Calculated properties

According to r2SCAN+rVV10, the reaction N-H* + MoCl5 → N-MoCl4* + HCl at a full inhibitor layer of hexafluoroacetylacetone (enol) (bound by Hhfac + NH2* → C5HO2F6* + NH3; 1.7 per nm²), less one molecule per cell, on a-Si3N4 surface bearing 4.3 NH2 groups and 4.3 NH groups per nm² (1.16 nm² supercell) (remark: one patch of a glass that a learned potential made; the slab has a lower form) has a Bader charge of the reacting N atom at the transition state of -1.55 e, a Bader charge of the reacting H atom at the transition state of 0.41 e, a Bader charge of the reacting Mo atom at the transition state of 2.08 e and a Bader charge of the reacting Cl atom at the transition state of -0.51 e.